Calculated properties

HSE run on BiCrF6 in R-3 (remark: doubtful: it relaxed to a cell whose proportions differ from the given one's by over 8%) finished: magnetic moment = 0.38 μB/atom
GGA-PBEsol run on Cd5S3SeTe in R3m (remark: doubtful) finished: κ_L,c(300 K) = 2.090 W/(m·K)